Computed values

Calculations on an ultrathin sheet of Ba1 Bi2 Ca1 F2 S4 with HSE06@PBE yield an EA of 4.2 eV.

With r2SCAN, we obtain for a (11-20) slab of C1 Hf1 N3 Ti3 in R3m, rhombohedral (6.2 Å film) a near-Fermi-level density of states (DOS, window half-width ≈ 0.2 eV) of 0.510 states/eV per atom.

With r2SCAN+rVV10, we obtain for an ultrathin sheet of 4H-tin(IV) sulfide in P63mc, hexagonal (5 layers) a calculated min. direct gap of 1.800 eV. Experiment gives bulk SnS2 (CdI2 type (C6), P-3m1) a smallest direct gap of 2.88 eV (direct transition, optical absorption).

Calculations on Al1 Ga2 In1 O6 in R3, rhombohedral with SevenNet-l3i5 (machine-learned potential) yield a volume per atom of 10 Å³ per atom.

With PBEsol, we obtain for the (010) surface of WNbO4 in Cmmm (7.0 Å film) a mean NN distance of 1.949 Å, a film thickness t from the outermost nuclear positions of 6.877 Å and a shortest nearest-neighbor distance of 1.882 Å.

Calculations on a (110) slab of B2 BeCo (7.3 Å film) with PBE yield a work function φ of 5.0 eV.

With PBE, we obtain for TaAsO5 in P4/nmm a calculated band gap of 3.5 eV.

Calculations on a C atom occupying a N lattice site (CN) (site 1 of 4) in Ge1 N4 Si2 in P21/m, monoclinic (12.5% C) with PBE (remark: doubtful) yield a net spin magnetic moment per cell of 0.111 μ_B and a largest local spin magnetic moment μ_spin of 0.029 μ_B.